Task: estimate the r2SCAN result for Ta2CN [P4/mmm].
Answer: E_f -0.84 eV/atom

Q: What does r2SCAN give for the (110) C15 TaV2 surface [Fd-3m]?
A: The E_surf is 2.90 J/m².

Task: estimate the r2SCAN result for CaPd5Ge2 [I4/mmm].
Answer: E_f -0.47 eV/atom

Task: estimate the r2SCAN result for BeSiP2 [I-42d].
Answer: net spin moment 0.00 μ_B/atom